With B1WC, we obtain for SO2 [Aea2, orthorhombic] (under uniaxial strain of +1.6% in the [100] direction) a calculated electronic band gap of 4.39 eV.
Calculations on Ag2Al [Cmcm, orthorhombic] with PBEsol yield a calculated electronic band gap of 0.00 eV.